Simulation summary

Task: estimate the r2SCAN result for a (1 1 0) slab of cubic SrFeO3.
Answer: surface energy γ 1.01 J/m^2